* tetragonal CaCdMo2O8 (space group I-4, #82): GGA-PBEsol n at 193 nm 2.508, k (193 nm) 0.968, static refractive index n(0) averaged over directions 2.133, signed birefringence (n_ε − n_ω) -0.005
* hexagonal CaLa2Ag6 (space group P6/mmm, #191): GGA-PBEsol (remark: without LO-TO splitting) maximum zone-center phonon frequency (no LO-TO splitting) 167 cm-1